Simulation summary

We ran PBEsol+DMFT on a Ca3FeN3(110) slab [Cmcm, orthorhombic] (12.8 Å thick) and found that its maximum long-time d-shell magnetic moment in the paramagnetic phase is 3.227 μB and its instantaneous d-shell moment (maximum over sites) is 3.378 μB.

When aluminum substituting for tin in Ge2SnZr5 [Fmmm, orthorhombic] (1 out of 4) is calculated with PET-MAD-S 1.6 (machine-learned potential), the ΔE_sub is 0.78 eV.

We ran AM05 on HfNb2WSi2 [Fmm2] and found that its electronic DOS in a window of about ±0.4 eV centered on the Fermi energy is 0.663 states/eV per atom.

When LaSi3Ta [P6_3/mmc, hexagonal] is calculated with GGA-PBEsol, the enthalpy of formation is -0.67 eV atom⁻¹.

When La4PdRh [P4/mcc, tetragonal] is calculated with N12, the electronic DOS in a window of about ±0.4 eV centered on the Fermi energy is 1.323 states/eV per atom.

When the (101) surface of Fe3Co2 [P4/mmm] (11.0 Å film) is calculated with GGA-PBEsol, the γ_surf is 3.07 J m⁻².

We ran HSE06 hybrid DFT on YbPt3 [Pm-3m] (remark: doubtful: it includes the strain energy of another functional's geometry) and found that its enthalpy of formation is -0.65 eV atom⁻¹.

We ran DFT-LDA on platinum substituting for antimony in Sb2SnTe4 [R-3m, rhombohedral] (1 out of 8) (remark: doubtful: it includes the strain energy of another functional's geometry) and found that its ΔE_sub is 0.37 eV.

When aluminum substituting for gallium in Ga2La3Ni4 [C2/m, monoclinic] (1 out of 6) is calculated with HSE06 hybrid DFT (remark: doubtful: it includes the strain energy of another functional's geometry), the ΔE_sub is 0.10 eV.

When copper substituting for iridium in Al9CaIr2 [P6/mmm, hexagonal] (doped with 16.7% copper) is calculated with r²SCAN+D3(BJ)-ATM, the electronic DOS in a window of about ±0.4 eV centered on the Fermi energy is 0.236 states/eV per atom.

When Al4NiPtRu2 [P4/mmm, tetragonal] is calculated with r2SCAN meta-GGA, the electronic DOS in a window of about ±0.4 eV centered on the Fermi energy is 0.287 states/eV per atom.

When FeKS3 [R-3m, rhombohedral] is calculated with r2SCAN meta-GGA, the second-order elastic constant C44 is 9.63 GPa, the ν (Hill average) is 0.320, the longitudinal sound velocity v_l (polycrystalline) is 4.468 km/s, the transverse acoustic velocity v_T in polycrystalline form is 2.297 km/s and the Debye temperature (elastic) is 275.9 K.

We ran HSE06 hybrid DFT on the (100) surface of Ba3In2Ge2 [Immm] (11.2 Å film) and found that its electronic DOS in a window of about ±0.2 eV centered on the Fermi energy is 0.842 states/eV per atom.

We ran GGA-PBEsol on an Au5FePd6(010) slab [Cmmm, orthorhombic] (11.9 Å thick) and found that its average nearest-neighbor distance ⟨d_NN⟩ is 2.713 Å, its height difference between the highest and lowest nuclei in the film is 10.01 Å and its shortest interatomic distance d_min is 2.627 Å.

We ran SevenNet-0 (machine-learned potential) on RbScO2 [I-42d] and found that its lowest optical phonon frequency at Γ (imaginary shown as negative) is 65.65 cm-1.

We ran v2-sregTM on a neutral Hf interstitial in Hf3B2Bi [P63/mmc] (36-atom cell) and found that its electronic DOS in a window of about ±0.4 eV centered on the Fermi energy is 0.460 states/eV per atom.

We ran GGA-PBEsol on a neutral missing vanadium atom in V4WZr [F-43m, cubic] (calculated in a cell of 24 atoms) and found that its electronic DOS in a window of about ±0.4 eV centered on the Fermi energy is 1.174 states/eV per atom.

We ran PET-OMat-S (machine-learned potential) on Pd3Ni4 [R3m] and found that its atomic volume is 12.9 Å³/atom.

We ran HSE12s on silicon substituting for zinc in zinc-blende SZn (1 out of 16) and found that its computed gap between the highest occupied and lowest unoccupied levels is 1.855 eV.

We ran BLYP on a neutral Al-on-Si antisite in AlSi2O6 [C222] (36-atom cell, from the pure elements) (remark: doubtful: it includes the strain energy of another functional's geometry) and found that its formation energy is 1.69 eV.

We ran r2SCAN meta-GGA on a GeMg2PtSr(100) slab [I4mm, tetragonal] (6.6 Å thick) and found that its computed bandgap energy is 0.00 eV.

We ran GGA-PBEsol on EuPdP [P63/mmc] and found that its atomic volume is 19.7 Å³/atom.

We ran ωB97X on a neutral Hg interstitial in Cd5Hg2Se7 [P1] (28-atom cell) and found that its computed largest E_g near the Fermi energy is 4.261 eV and its computed gap between the highest occupied and lowest unoccupied levels is 4.261 eV.

When SrLaO4 [Cm] is calculated with GGA-PBEsol, the atomic volume is 15.7 Å³/atom.

We ran HSE12s on a neutral Nb-on-Si antisite (site 1 of 3) in NbTi2Si3C6 [P3m1] (48-atom cell) and found that its electronic DOS in a window of about ±0.4 eV centered on the Fermi energy is 0.243 states/eV per atom.

When a C2GeHf4P(11-20) slab [P-6m2, hexagonal] (8.3 Å thick) is calculated with HSE06 hybrid DFT, the electronic DOS in a window of about ±0.2 eV centered on the Fermi energy is 0.248 states/eV per atom.

When bismuth substituting for tellurium in CdCu2GeSe3Te [Cm, monoclinic] (1 out of 4) is calculated with DFT-LDA (remark: doubtful: it includes the strain energy of another functional's geometry), the ΔE_sub is 1.19 eV.

When a neutral missing tin atom (site 2 of 2) in C7GeSi6Sn2 [Cm, monoclinic] (calculated in a cell of 32 atoms) is calculated with r²SCAN-L, the electronic DOS in a window of about ±0.4 eV centered on the Fermi energy is 0.170 states/eV per atom.

When TiCoGe [Pnma] is calculated with GGA-PBEsol, the K_0 is 180 GPa.

When an AgCu4(100) slab [P4/nmm, tetragonal] (10.8 Å thick) is calculated with PET-OMAD-S (machine-learned potential), the γ_surf is 1.69 J m⁻².

We ran PBEsol+SOC on 3R-LiS2Ti [R-3m, rhombohedral] and found that its electronic DOS in a window of about ±0.4 eV centered on the Fermi energy is 0.542 states/eV per atom.

We ran GGA-PBEsol on CaPt2Y [P4/mmm, tetragonal] and found that its second-order elastic constant C13 is 65.94 GPa, its second-order elastic constant C33 is 132.2 GPa, its second-order elastic constant C44 is 40.02 GPa, its ν (Hill average) is 0.315, its longitudinal sound velocity v_l (polycrystalline) is 3.677 km/s and its transverse acoustic velocity v_T in polycrystalline form is 1.911 km/s.